Computed values

r²SCAN predicts that Nb4SnC2Te (P-6m2) has a volume of 16.2 Å³ per atom. r²SCAN gives Ni5Al3 (Pbam) a volume of 11.3 Å³ per atom. r²SCAN predicts that GaCr3S6 (P3m1) has a volume of 18.4 Å³ per atom. r²SCAN gives Mn3CrSe6 (R3) a volume of 20.9 Å³ per atom.